Computed values

According to r²SCAN+U fit to orders, CrWO4 (chromium tungsten oxide) (space group Cmmm, No. 65) has a spin wave stiffness coefficient from exchange constants fitted to spin configurations of 93 meV Å².